Calculated properties

When La4Cu4O4SSe3 (P4mm) is calculated with hybrid DFT (HSE06), the cell parameter a is 5.717 Å and the unit-cell edge length c is 8.790 Å.

We ran rev-vdW-DF2 on a (001)-cut slab of CaTiF6 (~8 Å thick) and found that its ionization energy is 9.7 eV.

When C11b Cr2Al (I4/mmm) is calculated with DFT (PBEsol), the density of states within about 0.4 eV of the Fermi energy is 0.776 states/eV per atom.

When the neutral chromium vacancy in BaZnCr2O8 (R-3) (relative to the pure elements, supercell of 36 atoms) is calculated with hybrid DFT (HSE06), the E_f is 14.0 eV.

We ran DFT (r2SCAN) on VCo4Ga3 (100) (I4/mmm) (8.0 Å thick) (remark: doubtful) and found that its specific surface energy is 1.9 J/m^2.

We ran DFT (PBEsol) on AuCu5 (100) (Cmmm) (9.2 Å thick) (remark: doubtful: the k-mesh, or the interpolation on it, may be too coarse) and found that its electron work function is 4.7 eV.

We ran DFT (r2SCAN) on indium-site cadmium (site 2 of 2) in In2B5N7 (Cm) (dopant: Cd, 25%) and found that its cell parameter a is 14.27 Å, its unit-cell parameter b is 2.666 Å, its unit-cell edge length c is 6.635 Å, its mean dopant–neighbour distance over the 4 closest atoms is 2.243 Å and its change in average atomic volume is 0.171 %.

We ran DFT (LDA) on a two-dimensional crystal of GeI2 (R-3m) (2-layer stack) and found that its electron affinity is 4.1 eV.

We ran r2SCAN+D3(BJ)-ATM on SnSSe (C2/m) (remark: doubtful) and found that its electron effective mass is 0.59 m_e.

When BaGeAs (11-20) (P-6m2) (13.7 Å thick) is calculated with DFT (r2SCAN), the mean nearest-neighbour (NN) spacing is 2.768 Å, the film thickness t from the outermost nuclear positions is 12.55 Å and the closest atom–atom distance is 2.433 Å.

We ran HSE12s on ordered Mg0.5Cd0.5Te (110) (Pmc21) (7.9 Å thick) and found that its electron affinity is 3.3 eV.

We ran DFT (PBEsol) on the (11-20) surface of MoRu4Co (P-6m2) (4.0 Å film) and found that its electron work function is 4.4 eV.

We ran DFT (PBEsol) on WMoC (10-10) (P-3m1) (5.3 Å thick) and found that its specific surface energy is 3.3 J/m^2.

When Rb2PdH2 (I4/mmm) is calculated with HISS, the calculated bandgap is 1.9 eV.

We ran HSEsol on Ir substituting for Si (site 1 of 2) in SiO2 (Ibam) (8.33% Ir) and found that its calculated largest E_g near the Fermi energy is 2.428 eV, its calculated electronic gap between occupied and empty levels is 2.428 eV, its net μ_spin per cell is 1 μ_B and its max. atomic spin moment m_s is 0.474 μ_B. Experiment gives undoped SiO2 (amorphous, fused silica) a band gap of 9.0 eV (298 K).

We ran vdW-DF3-opt2 on ordered Nb2W0.5Mo2.5 (P4/mmm) (remark: doubtful: it includes the strain energy of another functional's geometry) and found that its enthalpy of formation is -0.1 eV/atom.

We ran PET-MAD-S 1.6 (machine-learned potential) on YInV2O8 (I-4m2) and found that its lowest optical-branch frequency at the BZ center (negative for an imaginary mode) is 70.21 cm⁻¹.

We ran AM05 on CrCo2 (010) (Cmcm) (6.4 Å thick) and found that its electron work function is 4.8 eV.

We ran hybrid DFT (HSE06) on aluminum-site tin in SrAlSi2 (P-3m1) (dopant: Sn, 25%) and found that its density of states within about 0.4 eV of the Fermi energy is 0.222 states/eV per atom.

When tin-site sodium in rock salt SnTe (Fm-3m) (1-in-16 replacement) is calculated with DFT (r2SCAN), the cell parameter a is 6.350 Å, the mean dopant–neighbour distance over the 6 closest atoms is 3.197 Å and the change in average atomic volume is -0.960 %.

When Pt5Au (110) (P4/mmm) (9.9 Å thick) is calculated with DFT (PBEsol), the electron work function is 5.7 eV.

When the (001) surface of CuTa2O6 (P-1) (17.8 Å film) is calculated with hybrid DFT (HSE06) (remark: not the ground state), the mean nearest-neighbour (NN) spacing is 1.862 Å, the film thickness t from the outermost nuclear positions is 17.70 Å and the closest atom–atom distance is 1.775 Å.

When Na3CaTa4N8 (R-3m) is calculated with DFT (r2SCAN), the mass density is 8.263 g/cm^3, the mean nearest-neighbour (NN) spacing is 2.205 Å, the cell parameter a is 6.250 Å, the unit-cell edge length c is 16.84 Å, the average distance between Ca and its 6 nearest neighbours is 2.454 Å and the average distance between Na and its 6 nearest neighbours is 2.471 Å.

We ran hybrid DFT (HSE06) on copper-site silver in YCuF6 (R-3) (1-in-4 replacement) and found that its calculated largest E_g near the Fermi energy is 5.202 eV, its calculated electronic gap between occupied and empty levels is 2.890 eV, its net μ_spin per cell is 8 μ_B and its max. atomic spin moment m_s is 1.263 μ_B.

We ran optB86b-vdW on aluminum-site cadmium in CrCuAl (P4/nmm) (1-in-8 replacement) and found that its density of states within about 0.4 eV of the Fermi energy is 0.477 states/eV per atom.

We ran MACE-MPA-0 (machine-learned potential) on Na3GaI4 (I4/mmm) and found that its cell volume per atom is 36 Å³ per atom.

We ran DFT (r2SCAN) on Ca2Mg4Zn (0001) (R-3m) (14.8 Å thick) and found that its density of states within about 0.2 eV of the Fermi energy is 0.664 states/eV per atom.

We ran hybrid DFT (HSE06) on the neutral aluminum vacancy (6-fold site) in Y3PdAl5 (P31m) (supercell size: 27 atoms) and found that its density of states within about 0.4 eV of the Fermi energy is 0.316 states/eV per atom.

When the neutral bismuth vacancy in EuBi2O4Br (P4/mmm) (supercell size: 32 atoms) is calculated with DFT (r2SCAN), the density of states within about 0.4 eV of the Fermi energy is 0.423 states/eV per atom, the spin polarisation near the Fermi level is 74.86 %, the net μ_spin per cell is 21.01 μ_B and the max. atomic spin moment m_s is 5.798 μ_B.

We ran optB88-vdW on CuBiS2 (010) (Fdd2) (9.7 Å thick) (remark: doubtful: it includes the strain energy of another functional's geometry) and found that its specific surface energy is 0.3 J/m^2.

We ran DFT (PBEsol) on the neutral aluminum vacancy in LaInAl (Pnma) (relative to the pure elements, supercell of 24 atoms) and found that its E_f is 1.4 eV.

When TiNbSi (10-10) (P-62m) (17.6 Å thick) is calculated with HISS+SOC (remark: doubtful: it includes the strain energy of another functional's geometry), the specific surface energy is 2.8 J/m^2.